Crystal  System  Functional  Result
Ge(GeH3)2(OH)–SiH3 in an aqueous environment  pre-attack state, target bond denoted by the dash  ωB97M-V/SMD//B3LYP-D4  Ge–Si(leaving group) Wiberg bond index 0.97; partial charge on the central Ge from IAO population analysis 0.42 e; IAO partial charge of the leaving silicon atom 0.44 e; energy of the highest occupied molecular orbital -8.984 eV; energy of the lowest unoccupied molecular orbital (which may be diffuse) 0.911 eV
first transition state in the aqueous oxidation of the Ge-Si bond of Ge(GeH3)2(OH)-SiH3 (a cluster model of SiGe) by HO2⁻  3 further explicit waters, etchant at 1 mol/L, multistep oxidation; at this point: Si-O forms  ωB97M-V/SMD//B3LYP-D4  Ge–Si(leaving group) Wiberg bond index 0.96; partial charge on the central Ge from IAO population analysis 0.41 e; IAO partial charge of the leaving silicon atom 0.44 e
first reaction intermediate formed when the NH2O⁻ ion cleaves the Ge-Si bond of Ge(SiH3)(OH)2-SiH3 (a model cluster for SiGe) in aqueous solution  3 further explicit waters, etchant at 1 mol/L, associative path; at this point: adduct  ωB97M-V/SMD//B3LYP-D4  Ge–Si(leaving group) Wiberg bond index 0.93; partial charge on the central Ge from IAO population analysis 0.86 e; IAO partial charge of the leaving silicon atom 0.38 e